Calculated properties

When Na on C's site in 4H-SiC [P63mc] (4H polytype, hexagonal (h) C site, charge +3, Na relaxed off the site, like an interstitial beside a vacancy, no free-carrier scattering, 1e20 defects/cm³) is calculated with HSE06 (partly with r²SCAN force constants) + T-matrix and Boltzmann transport (remark: the same calculation in r2SCAN missed its lab check on dopants that give free carriers; the defect's scattering is probably a little low; from a small supercell, whose images affect the defect strongly), the lattice thermal conductivity perpendicular to the c axis at 300 K is 135 W/(m K) and the c-axis lattice thermal conductivity κL at 300 K is 125 W/(m K).
We ran r²SCAN + T-matrix and Boltzmann transport on an arsenic substitutional on zinc (AsZn) in ZnInGaO4 [R3m, No. 160] (ordered host, defect charge +3, defect density 1E20/cm³, carrier scattering of phonons omitted, direction-averaged) (remark: this method missed its lab check on dopants that give free carriers; the defect's scattering is probably a little low; the real, disordered material conducts heat much less well) and found that its LTC at 300 K with a 20 nm boundary MFP is 4.37 W/(m K), its LTC at 300 K with a 100 nm boundary MFP is 6.83 W/(m K) and its LTC at 300 K with a 1000 nm boundary MFP is 11.1 W/(m K).